When a surface Ir atom (bonded to 9 Ir, and to S of the adsorbate; 1.2 Å below the adsorbate-free surface's top heavy atom) beside adsorbed atomic S on Ir(111), with a quarter layer of O in fcc hollows (2×2) (coverage 0.98 per nm²) is calculated with r²SCAN+rVV10, the shortest Ir–Ir bond length is 2.70 Å, the longest Ir–Ir bond length is 2.78 Å and the interatomic distance of the Ir-S bond (substrate to adsorbate) is 2.28 Å.